First-principles data

CdKICl2 in Cmcm
functional: r2SCAN+rVV10
per-atom electron population of the occupied Cl(3p) states: 5.7
VBM-referenced center of mass of the occupied Cl 3p partial DOS: -1.57 eV

Ba2CuP2O8 in C2/m
functional: r2SCAN+U
per-atom electron population of the occupied Ba(5p) states: 5.9
VBM-referenced center of mass of the occupied Ba 5p partial DOS: -10.17 eV
per-atom electron population of the occupied Cu(3d) states: 9.2
VBM-referenced center of mass of the occupied Cu 3d partial DOS: -3.34 eV
per-atom electron population of the occupied P(3p) states: 1.1
VBM-referenced center of mass of the occupied P 3p partial DOS: -4.74 eV

Hf2ScP in Cmcm
functional: r2SCAN
per-atom electron population of the occupied Sc(3d) states: 1.8
occupied Sc 3d band center relative to the Fermi level: -1.48 eV
per-atom electron population of the occupied Hf(5d) states: 3.2
occupied Hf 5d band center relative to the Fermi level: -1.91 eV
per-atom electron population of the occupied P(3p) states: 3.8
occupied P 3p band center relative to the Fermi level: -4.22 eV

MnAg2RbCl6 in P-1
functional: r2SCAN+U+rVV10
per-atom electron population of the occupied Cl(3p) states: 5.6
VBM-referenced center of mass of the occupied Cl 3p partial DOS: -2.70 eV

NiZr6S2 in P-62m
functional: r2SCAN
per-atom electron population of the occupied Zr(4d) states: 3.2
occupied Zr 4d band center relative to the Fermi level: -1.91 eV
per-atom electron population of the occupied Ni(3d) states: 8.7
occupied Ni 3d band center relative to the Fermi level: -2.73 eV
per-atom electron population of the occupied S(3p) states: 4.5
occupied S 3p band center relative to the Fermi level: -5.82 eV

C14H13NO2 in P-1
functional: r2SCAN+rVV10
per-atom electron population of the occupied C(2p) states: 2.7
VBM-referenced center of mass of the occupied C 2p partial DOS: -5.25 eV
per-atom electron population of the occupied H(1s) states: 0.6
VBM-referenced center of mass of the occupied H 1s partial DOS: -6.20 eV
per-atom electron population of the occupied O(2p) states: 4.5
VBM-referenced center of mass of the occupied O 2p partial DOS: -5.00 eV

ZnCuSb2 in P-3m1
functional: r2SCAN
per-atom electron population of the occupied Sb(5p) states: 3.7
occupied Sb 5p band center relative to the Fermi level: -3.37 eV

Zn5Co2La in Immm
functional: r2SCAN
per-atom electron population of the occupied La(5d) states: 2.8
occupied La 5d band center relative to the Fermi level: -2.05 eV
per-atom electron population of the occupied La(4f) states: 0.2
occupied La 4f band center relative to the Fermi level: -1.41 eV
per-atom electron population of the occupied Co(3d) states: 8.0
occupied Co 3d band center relative to the Fermi level: -2.00 eV